Compound; Space group; experimental value; Theory; Formation enthalpy [eV per atom]
B2 PdAl; Pm-3m; PdAl (phase not stated): formation enthalpy = -185 kJ/mol; optB88-vdW; -0.82